With detailed balance with unit sticking on r2SCAN+rVV10//rev-vdW-DF2, we obtain for AlH<sub>2</sub>(acetylacetonate) adsorbed on Al-terminated Ni<sub>2</sub>Al<sub>3</sub>(10-11) (acac: acetylacetonate) (remark: the same calculation in rev-vdW-DF2 missed its lab check on binding energies; a bond is so stretched that an adsorbate may be little more than its pieces) a log10 k<sub>des</sub> (s⁻¹) at 200 °C of -14.8, a log10 k<sub>des</sub> (s⁻¹) at 300 °C of -8.7 and a log10 k<sub>des</sub> (s⁻¹) at 400 °C of -4.5.